the overall reaction MoO2Br2(g) + 3 H2(g) → Mo(s) + 2 HBr(g) + 2 H2O(g) was studied in RPBE//rev-vdW-DF2 (remark: this method missed its lab check, putting depositions too far uphill), where its electronic reaction energy equals 0.88 eV, its reaction free energy with each gas at 1 bar (200 °C) equals 1.06 eV, its reaction free energy with each gas at 1 bar (300 °C) equals 1.03 eV and its reaction free energy with each gas at 1 bar (400 °C) equals 1.00 eV.
the reaction Ru(acac)3(g) + 9 Zn(C2H5)2(g) → Ru(s) + 9 Zn(g) + 45/2 C2H4(g) + 6 CO(g) + 21/2 H2(g) (acac: acetylacetonate) was studied in r2SCAN+rVV10//rev-vdW-DF2 (remark: this method missed its lab check, putting depositions too far uphill), where its electronic reaction energy equals 35.46 eV, its reaction free energy with each gas at 1 bar (200 °C) equals 7.61 eV, its reaction free energy with each gas at 1 bar (300 °C) equals 2.56 eV and its reaction free energy with each gas at 1 bar (400 °C) equals -2.45 eV.
Within rev-vdW-DF2, the reaction Sc(N(CH3)2)3(g) + 3 Al(CH3)3(g) + 3 H2(g) → Al3Sc(s) + 3 HCN(g) + 12 CH4(g) (remark: this method missed its lab check, putting depositions too far uphill) is found to have an electronic reaction energy of -3.09 eV, a reaction free energy with each gas at 1 bar (200 °C) of -7.29 eV, a reaction free energy with each gas at 1 bar (300 °C) of -8.18 eV and a reaction free energy with each gas at 1 bar (400 °C) of -9.03 eV.
Within RPBE//rev-vdW-DF2, the reaction Ni(CH2CHCH2)Cp(g) + 2 SiH3N(CH3)2(g) → NiSi2(s) + 2 CH3NCH2(g) + 4 C2H2(g) + 5 H2(g) (remark: this method missed its lab check, putting depositions too far uphill) is found to have an electronic reaction energy of 8.93 eV, a reaction free energy with each gas at 1 bar (200 °C) of 2.70 eV, a reaction free energy with each gas at 1 bar (300 °C) of 1.61 eV and a reaction free energy with each gas at 1 bar (400 °C) of 0.50 eV.
Within rev-vdW-DF2, the reaction Ti(CH3CH(CH3)O)4(g) + Al(C2H5)3(g) → TiAl(s) + 2 CH3CH2CH3(g) + 2 CH3CHCH2(g) + C2H4(g) + 4 CO(g) + 11/2 H2(g) (remark: this method missed its lab check, putting depositions too far uphill) is found to have an electronic reaction energy of 12.22 eV, a reaction free energy with each gas at 1 bar (200 °C) of 2.30 eV, a reaction free energy with each gas at 1 bar (300 °C) of 0.57 eV and a reaction free energy with each gas at 1 bar (400 °C) of -1.15 eV.
the reaction Co(Me-amd)2(g) + SiHCl3(g) → CoSi(s) + 2 CH3NCNCH3(g) + C2H4(g) + 3 HCl(g) (Me-amd: N,N'-dimethylacetamidinate) was studied in r2SCAN+rVV10//rev-vdW-DF2 (remark: this method missed its lab check, putting depositions too far uphill), where its electronic reaction energy equals 4.11 eV, its reaction free energy with each gas at 1 bar (200 °C) equals 1.02 eV, its reaction free energy with each gas at 1 bar (300 °C) equals 0.45 eV and its reaction free energy with each gas at 1 bar (400 °C) equals -0.12 eV.
Within r2SCAN+rVV10//rev-vdW-DF2, the reaction Rh(hfac)(CO)2(g) + 7/2 O3(g) → Rh(s) + 5/2 CF2O(g) + 1/2 CO2(g) + 4 CO(g) + 7/2 O2(g) + HF(g) (hfac: hexafluoroacetylacetonate) (remark: this method missed its lab check, putting depositions too far uphill) is found to have an electronic reaction energy of -9.48 eV, a reaction free energy with each gas at 1 bar (200 °C) of -15.01 eV, a reaction free energy with each gas at 1 bar (300 °C) of -16.09 eV and a reaction free energy with each gas at 1 bar (400 °C) of -17.16 eV.
Within r2SCAN+rVV10//rev-vdW-DF2, the reaction Co(acac)3(g) + 1/2 H2(g) + 2 SiH4(g) → CoSi2(s) + 2 CH2CO(g) + 5 C2H4(g) + CO(g) + 3 H2O(g) (acac: acetylacetonate) (remark: this method missed its lab check, putting depositions too far uphill) is found to have an electronic reaction energy of 5.42 eV, a reaction free energy with each gas at 1 bar (200 °C) of -0.60 eV, a reaction free energy with each gas at 1 bar (300 °C) of -1.84 eV and a reaction free energy with each gas at 1 bar (400 °C) of -3.06 eV.
the reaction Ta((CH3)3CN)(N(CH3)2)3(g) + 2 SiH3N(CH3)2(g) → TaSi2(s) + CH3C(CH2)CH3(g) + 4 CH3NCH2(g) + 2 HCN(g) + 15/2 H2(g) was studied in RPBE//rev-vdW-DF2 (remark: this method missed its lab check, putting depositions too far uphill), where its electronic reaction energy equals 7.82 eV, its reaction free energy with each gas at 1 bar (200 °C) equals -1.18 eV, its reaction free energy with each gas at 1 bar (300 °C) equals -2.73 eV and its reaction free energy with each gas at 1 bar (400 °C) equals -4.29 eV.
the reaction Ir(EtCp)(chd)(g) + 3/2 HCHO(g) → Ir(s) + C6H6(g) + 7/2 C2H4(g) + 3/2 CO(g) (chd: 1,3-cyclohexadiene) was studied in optB88-vdW//rev-vdW-DF2 (remark: this method missed its lab check, putting depositions too far uphill), where its electronic reaction energy equals 0.74 eV, its reaction free energy with each gas at 1 bar (200 °C) equals -2.26 eV, its reaction free energy with each gas at 1 bar (300 °C) equals -2.83 eV and its reaction free energy with each gas at 1 bar (400 °C) equals -3.40 eV.
Within optB88-vdW//rev-vdW-DF2, the reaction 2 Ru(dmbd)(CO)3(g) + 3 SiH4(g) → Ru2Si3(s) + 4 CH3CCH(g) + 6 CO(g) + 8 H2(g) (dmbd: 2,3-dimethylbutadiene) (remark: this method missed its lab check, putting depositions too far uphill) is found to have an electronic reaction energy of 10.02 eV, a reaction free energy with each gas at 1 bar (200 °C) of 0.16 eV, a reaction free energy with each gas at 1 bar (300 °C) of -1.63 eV and a reaction free energy with each gas at 1 bar (400 °C) of -3.43 eV.
MoSi2(s) formation via MoBr4(g) + 8 SiH2I2(g) → MoSi2(s) + 4 SiI4(g) + 2 SiBr2(g) + 8 H2(g) was studied in rev-vdW-DF2 (remark: this method missed its lab check, putting depositions too far uphill), where its electronic reaction energy equals -1.41 eV, its reaction free energy with each gas at 1 bar (200 °C) equals -3.69 eV, its reaction free energy with each gas at 1 bar (300 °C) equals -4.10 eV and its reaction free energy with each gas at 1 bar (400 °C) equals -4.52 eV.